First-principles data

When ordered Hf$_{0.25}$Zr$_{0.75}$O$_{2}$ [I-42m, No. 121] is calculated with PBE0, the low-frequency dielectric constant is 54.9.

When NaBiTe$_{2}$ [Fd-3m, No. 227] is calculated with r²SCAN+rVV10, the low-frequency dielectric constant is 45.5.

When ordered GaSb$_{0.5}$P$_{0.5}$ [P-4m2, No. 115] is calculated with HSEsol, the low-frequency dielectric constant is 13.2.

When CrTi$_{2}$O$_{5}$ [P-1, No. 2] is calculated with r²SCAN+U, with HSE06's ε∞, the low-frequency dielectric constant is 16.6.